Calculated properties

zinc-blende InP (space group F-43m), Si on P's site, charge -1, no free-carrier scattering, 1e20 defects/cm³; r²SCAN + T-matrix and Boltzmann transport (remark: this method missed its lab check on dopants that give free carriers; the defect's scattering is probably a little low; the change in the bonds probably reaches beyond the atoms calculated); average phonon-defect relaxation rate 1/τ at 0.5 THz, force-constant change only 0.0043 ns⁻¹; average phonon-defect relaxation rate 1/τ at 1 THz, force-constant change only 0.11 ns⁻¹; average phonon-defect relaxation rate 1/τ at 1.5 THz, force-constant change only 2.6 ns⁻¹; average phonon-defect relaxation rate 1/τ at 2 THz, force-constant change only 21 ns⁻¹; average phonon-defect relaxation rate 1/τ at 3 THz, force-constant change only 18 ns⁻¹
3C-SiC (space group F-43m), P on Si's site, charge +1, no free-carrier scattering, 1e20 defects/cm³; HSE06 (partly with r²SCAN force constants) + T-matrix and Boltzmann transport (remark: the same calculation in r2SCAN missed its lab check on dopants that give free carriers; the defect's scattering is probably a little low); average phonon-defect relaxation rate 1/τ at 2 THz, force-constant change only 0.0039 ns⁻¹; average phonon-defect relaxation rate 1/τ at 3 THz, force-constant change only 0.020 ns⁻¹; average phonon-defect relaxation rate 1/τ at 4 THz, force-constant change only 0.072 ns⁻¹; average phonon-defect relaxation rate 1/τ at 6 THz, force-constant change only 0.66 ns⁻¹; average phonon-defect relaxation rate 1/τ at 8 THz, force-constant change only 3.9 ns⁻¹; average phonon-defect relaxation rate 1/τ at 12 THz, force-constant change only 11 ns⁻¹
ZnInGaO4 (space group R3m), Ta on Zn's site, ordered model, charge +3, no free-carrier scattering, 1e20 defects/cm³; HSE06 (partly with r²SCAN force constants) + T-matrix and Boltzmann transport (remark: the same calculation in r2SCAN missed its lab check on dopants that give free carriers; the defect's scattering is probably a little low; the real, disordered material conducts heat much less well); average phonon-defect relaxation rate 1/τ at 0.5 THz, force-constant change only 0.096 ns⁻¹; average phonon-defect relaxation rate 1/τ at 1 THz, force-constant change only 1.8 ns⁻¹; average phonon-defect relaxation rate 1/τ at 1.5 THz, force-constant change only 16 ns⁻¹; average phonon-defect relaxation rate 1/τ at 2 THz, force-constant change only 210 ns⁻¹; average phonon-defect relaxation rate 1/τ at 3 THz, force-constant change only 78 ns⁻¹; average phonon-defect relaxation rate 1/τ at 4 THz, force-constant change only 84 ns⁻¹
cubic boron monoarsenide (space group F-43m), F replacing As, charge +1, 1 unpaired electron, F relaxed off the site, no free-carrier scattering, 1e20 defects/cm³; HSE06 (partly with r²SCAN force constants) + T-matrix and Boltzmann transport (remark: the same calculation in r2SCAN missed its lab check on dopants that give free carriers; leaves out scattering by the defect's spin or reorientation; from a small supercell, whose images affect the defect strongly); average phonon-defect relaxation rate 1/τ at 1.5 THz, force-constant change only 4.1 ns⁻¹; average phonon-defect relaxation rate 1/τ at 2 THz, force-constant change only 310 ns⁻¹; average phonon-defect relaxation rate 1/τ at 3 THz, force-constant change only 35 ns⁻¹; average phonon-defect relaxation rate 1/τ at 4 THz, force-constant change only 120 ns⁻¹; average phonon-defect relaxation rate 1/τ at 6 THz, force-constant change only 93 ns⁻¹; average phonon-defect relaxation rate 1/τ at 8 THz, force-constant change only 96 ns⁻¹
wurtzite zinc monoxide, Bi replacing Zn, charge +1, no free-carrier scattering, 1e20 defects/cm³; r²SCAN + T-matrix and Boltzmann transport (remark: this method missed its lab check on dopants that give free carriers; the defect's scattering is probably a little low; the longest shear waves are probably too slow); average phonon-defect relaxation rate 1/τ at 0.5 THz, force-constant change only 0.32 ns⁻¹; average phonon-defect relaxation rate 1/τ at 1 THz, force-constant change only 4.9 ns⁻¹
MgO (space group Fm-3m), Mn on Mg's site, neutral, 5 unpaired electrons, 1e20 defects/cm³; HSE06 (partly with r²SCAN force constants) + T-matrix and Boltzmann transport (remark: the same calculation in r2SCAN missed its lab check; leaves out scattering by the defect's spin or reorientation); average phonon-defect relaxation rate 1/τ at 2 THz, force-constant change only 0.020 ns⁻¹; average phonon-defect relaxation rate 1/τ at 3 THz, force-constant change only 0.11 ns⁻¹; average phonon-defect relaxation rate 1/τ at 4 THz, force-constant change only 0.38 ns⁻¹; average phonon-defect relaxation rate 1/τ at 6 THz, force-constant change only 2.1 ns⁻¹; average phonon-defect relaxation rate 1/τ at 8 THz, force-constant change only 15 ns⁻¹; average phonon-defect relaxation rate 1/τ at 12 THz, force-constant change only 56 ns⁻¹
α-aluminium oxide (space group R-3c), H replacing O, charge -1, H relaxed off the site, like an interstitial beside a vacancy, no free-carrier scattering, 1e20 defects/cm³; PBEsol (partly with r²SCAN force constants) + T-matrix and Boltzmann transport (remark: the same calculation in r2SCAN missed its lab check on dopants that give free carriers; the defect's scattering is probably a little low); average phonon-defect relaxation rate 1/τ at 2 THz, force-constant change only 1.7 ns⁻¹; average phonon-defect relaxation rate 1/τ at 3 THz, force-constant change only 21 ns⁻¹; average phonon-defect relaxation rate 1/τ at 4 THz, force-constant change only 98 ns⁻¹; average phonon-defect relaxation rate 1/τ at 6 THz, force-constant change only 180 ns⁻¹; average phonon-defect relaxation rate 1/τ at 8 THz, force-constant change only 140 ns⁻¹; average phonon-defect relaxation rate 1/τ at 12 THz, force-constant change only 150 ns⁻¹
β-gallia (space group C2/m), As replacing O, threefold (two tetrahedral Ga neighbors) O site, charge +1, no free-carrier scattering, 1e20 defects/cm³; r²SCAN + T-matrix and Boltzmann transport (remark: this method missed its lab check on dopants that give free carriers; the defect's scattering is probably a little low); average phonon-defect relaxation rate 1/τ at 1.5 THz, force-constant change only 3.3 ns⁻¹; average phonon-defect relaxation rate 1/τ at 2 THz, force-constant change only 68 ns⁻¹; average phonon-defect relaxation rate 1/τ at 3 THz, force-constant change only 98 ns⁻¹; average phonon-defect relaxation rate 1/τ at 4 THz, force-constant change only 120 ns⁻¹; average phonon-defect relaxation rate 1/τ at 6 THz, force-constant change only 110 ns⁻¹